DFT results

[rev-vdW-DF2] orthorhombic ordered Sn0.5Si0.5O2 (space group Pmn21, no. 31), (100) surface, 9.0-Å-thick slab: electron affinity χ = 6.3 eV
[GGA-PBE] tetragonal ordered Hf0.25Ti0.75 (space group P4/mmm, no. 123), vanadium on the Hf site, on 1 of 8 sublattice sites: density of states within about 0.4 eV of the Fermi energy = 1.643 states/eV per atom
[DFT-LDA] tetragonal Hg2ZnSeTe2 (space group I-4m2, no. 119), (100) surface, 4.5-Å-thick slab: computed smallest valence-to-conduction band gap at the same k-point = 1.436 eV
[DFT-LDA] rhombohedral IrPt (space group R-3m, no. 166), neutral vacancy on the Ir sublattice, 32-site supercell: density of states within about 0.4 eV of the Fermi energy = 1.275 states/eV per atom
[GGA-PBEsol] orthorhombic HfNbTiGeO8 (space group P222, no. 16): computed band gap = 0.0 eV
[GGA-PBE] monoclinic B12GeC2 (space group Cm, no. 8), Hg on the B site (site 2 of 8), on 1 of 24 sublattice sites: computed largest Eg near the Fermi energy = 0.882 eV, computed energy gap between occupied and unoccupied states = 0.000 eV
[DFT-LDA] Sn3SiO8 (space group Cmmm), neutral H interstitial, 24-atom cell: computed largest Eg near the Fermi energy = 1.273 eV, computed energy gap between occupied and unoccupied states = 0.000 eV
[r2SCAN+D3(BJ)] monoclinic YTaSe6 (space group Pm, no. 6): average Se nearest-neighbor distance = 2.520 angstrom
[GFN1-xTB (tight binding)] monoclinic Si4Ge2CSn (space group Pm, no. 6): density of states within about 0.4 eV of the Fermi energy = 0.173 states/eV per atom, frequency of the highest optical mode at Γ in the computed cell = 718.0 cm⁻¹
[DFT-LDA] CaMnFeAs2 (space group I-4m2) (remark: doubtful: it includes the strain energy of another functional's geometry): E_f = -0.5 eV atom⁻¹
[optB88-vdW] trigonal NbSi3C4 (space group P3m1, no. 156), neutral Li at an interstitial site, 32-site supercell: density of states within about 0.4 eV of the Fermi energy = 0.317 states/eV per atom
[MACE-MPA-0 (machine-learned potential)] tetragonal ordered Sc0.5Al0.5N (space group P4/mmm, no. 123): bulk modulus K = 225 GPa
[SevenNet-l3i5 (machine-learned potential)] monoclinic ScGaO3 (space group Cm, no. 8): E_f = -2.6 eV atom⁻¹
[HSE06 hybrid DFT] vacancy-ordered double perovskite cesium hexachlorotellurate(IV) (space group Fm-3m, no. 225), (111) surface, 6.2-Å-thick slab: ionization potential = 6.7 eV
[GGA-PBE] rhombohedral ordered Cd0.5Zn0.5S (space group R3m, no. 160), (11-20) surface, 6.0-Å-thick slab: ionization potential = 6.0 eV
[AM05] WP2 (space group C2/m), (100) surface, 14.8 Å film: electron work function = 4.6 eV
[GGA-PBE] monoclinic In4GaP3As2 (space group Cm, no. 8), neutral P self-interstitial, 30-atom cell, μi = μi(pure element) (remark: doubtful): formation energy = 2.1 eV
[DFT-LDA] Cr3GeN (space group P-421m) (remark: doubtful: the average over energy may be far from the value at the Fermi level itself, and can even change the other way): density of states within about 0.2 eV of the Fermi energy = 0.942 states/eV per atom
[DFT-LDA] tetragonal Ba2HfNbO6 (space group P4/mmm, no. 123): density of states within about 0.4 eV of the Fermi energy = 0.199 states/eV per atom
[r2SCAN meta-GGA] rhombohedral InGa2AlO6 (space group R3, no. 146), neutral vacancy on the In sublattice, 40-site supercell: average outward movement of the atoms coordinating the defect site = 0.100 angstrom, largest atomic shift in the host crystal = 0.345 angstrom
[GGA-PBEsol] hexagonal GST-124 (space group R-3m, no. 166) (remark: doubtful: it includes the strain energy of another functional's geometry): E_f = 0.0 eV atom⁻¹; vs experiment: formation enthalpy = -79.14 kJ/mol (layered tetradymite-like, 298 K, silver-saturated, extrapolated from 455-505 K, EMF of galvanic cells)
[WC] rhombohedral MgPtO2 (space group R-3m, no. 166) (remark: doubtful: it includes the strain energy of another functional's geometry): E_f = -1.5 eV atom⁻¹
[vdW-DF-cx] rhombohedral Ge2WCrTe6 (space group R3, no. 146): computed band gap = 0.0 eV
[r2SCAN+rVV10] orthorhombic ordered W0.5Mo0.5Se2 (space group Pmma, no. 51), neutral Mo-on-Se antisite defect (next to 2 Mo and 1 W), 24-atom cell, μi = μi(pure element) (remark: doubtful: it includes the strain energy of another functional's geometry): formation energy = 5.1 eV
[GGA-PBEsol] hexagonal LiHg3 (space group P63/mmc, no. 194), Ag on the Li site, biaxial ε∥ = +1.2% on (0001), doping level 1/6: substitution energy E_sub = 1.2 eV
[SCAN] tetragonal Cu2TlTe2 (space group I4/mmm, no. 139): density of states within about 0.4 eV of the Fermi energy = 0.330 states/eV per atom
[GGA-PBE] Y2InN3 (space group I4/mmm), neutral Li interstitial, 30-atom cell (remark: doubtful: the moment doesn't fit the electron count, so bands are partly filled on this k-mesh): total magnetization of the cell = 0.554 μ_B, largest single-site spin moment (m_max) = 0.041 μ_B
[r2SCAN meta-GGA] NiCuZn2 (space group Pmmm), Pd substituting for Ni, under -2.4% of biaxial strain in the (010) plane ({001} on the underlying tetragonal axes), 1 in 8 (remark: doubtful: it includes the strain energy of another functional's geometry): substitution energy E_sub = -0.5 eV
[GGA-PBEsol] tetragonal ZrZn2Ga (space group P4/mmm, no. 123), neutral vacancy on the Ga sublattice, 32-site supercell: density of states within about 0.4 eV of the Fermi energy = 0.428 states/eV per atom
[GGA-PBE] zinc-blende InSb (space group F-43m): unit cell dimension a = 6.636 angstrom, density = 5.378 g/cm3, ⟨dNN⟩ = 2.873 angstrom, smallest interatomic separation = 2.873 angstrom; vs experiment: a = 6.48 Å (300 K), density = 5.775 g/cm³ (cubic, 300 K)
[GGA-PBE] monoclinic InGa5As6 (space group Cm, no. 8), (010) surface, 6.2-Å-thick slab: electron affinity χ = 4.7 eV
[GGA-PBE] insizwaite (platinum dibismuthide): density of states within about 0.4 eV of the Fermi energy = 0.406 states/eV per atom